{"formula": "TiAl4La4SrO15", "sg": "Cmmm, no. 65", "xc": "r2SCAN shifted to the HSE06 gap", "onset of direct absorption at 1 per μm [eV]": 4.61, "calculated onset above band gap [eV]": 0.37, "onset of direct absorption at 10 per μm [eV]": 5.24, "direct absorption at 589 nm [per μm]": 0.00, "efficiency of an ideal solar cell 0.5 μm thick by direct absorption [%]": 0.0}